Calculated properties

revPBE gives the (100) surface plane of MoWTa [Fmm2] (4.8 Å thick) (remark: doubtful: it includes the strain energy of another functional's geometry) a specific surface energy of 3.52 J m⁻².
r2SCAN predicts that the (100) surface plane of V2Ti2CN [C2/m] (3.4 Å thick) (remark: doubtful: it includes the strain energy of another functional's geometry) has a specific surface energy of 2.62 J m⁻².